formula & symmetry & case & functional & net cell magnetic moment change ΔM for one added B atom [μ_B] \\
\hline
ordered CdTe₀.₈Se₀.₂ & P3m1 & B interstitial & r2SCAN+rVV10 & 0.00 \\